{"compound": "wurtzite AlN", "space_group": "P63mc", "system": "C on N's site next to Ge on Al's site, charge 0, Cs symmetry", "method": "HSE06 at r2SCAN's lattice", "bond length C-Ge (at the defect) [Å]": 1.847}